DFT results

Compound  Case  Theory  Remark  Transition level above valence band of amorphous In2O3 (+2/0) [eV]
O vacancy with added NH near the a-HfO₂/a-In₂O₃ interface  0.6 Å into the amorphous In2O3 from interface 1  HISS  one site in one model; the glass itself may hold the carrier; includes a wider rearrangement of the stack; the same calculation in HSE06 missed its lab check  2.28